GFN1-xTB (tight binding) run on ordered Mo0.25W0.75S0.5Se1.5, two-dimensional (2D) nanosheet, +1.5% biaxial strain in its plane finished: theoretical band gap = 1.66 eV
SevenNet-l3i5 (machine-learned potential) run on trigonal Ga3As2Sb (P3m1) finished: cell volume per atom = 25.6 Å^3/atom
PBE+D3(BJ) run on 3R-MoS2 (R3m) finished: lattice parameter a = 3.152 Å, length of lattice vector c = 17.95 Å, mass per unit volume = 5.163 g/cm³, mean NN distance = 2.399 Å, min. NN distance for Mo = 2.399 Å [lab value: a = 3.16, c = 18.45 Å (rhombohedral), density 5.0098 g/cm³ (3R, single crystal)]
SevenNet-l3i5 (machine-learned potential) run on trigonal ordered In0.5Ga0.5Sb (P3m1), +5.4% shear strain between [1-100] and [0001] finished: energy relative to the unstrained structure = 3.689 meV/atom, shear component of the stress tensor = 0.659 GPa